compound & system & method & remark & result \\
\hline
SiO2 on Si(110) & Si dangling bond (backed by three Si, a centre of the Pb family) with added F near the interface, 0.9 Å into the Si from interface 2 & HSE06 & one site in one model; the site was built around H, so may be tight; a lower structure may be missing; not checked against measurements & binding energy (positive if bound) relative to a free F atom (charge 0 before and after) 5.29 eV; binding energy (positive if bound) relative to a free F atom (Fermi level at the VBM of Si) 5.13 eV; binding energy (positive if bound) relative to a free F atom (Fermi level at mid-gap of Si) 5.29 eV; binding energy (positive if bound) relative to a free F atom (Fermi level at the CBM of Si) 5.29 eV \\
SiO₂ on Si₀.₇₅Ge₀.₂₅(001) coherently strained to Si & Si dangling bond (backed by two Si and one Ge, a model of the Pb1 centre) with added F near the interface, 1.0 Å into the Si0.75Ge0.25 from interface 1 & r²SCAN & one site in one model; the site was built around H, so may be tight; a lower structure may be missing; not checked against measurements & binding energy (positive if bound) relative to a free F atom (charge 0 before and after) 5.52 eV; binding energy (positive if bound) relative to a free F atom (Fermi level at the VBM of Si0.75Ge0.25) 5.52 eV; binding energy (positive if bound) relative to a free F atom (Fermi level at mid-gap of Si0.75Ge0.25) 5.52 eV; binding energy (positive if bound) relative to a free F atom (Fermi level at the CBM of Si0.75Ge0.25) 5.51 eV \\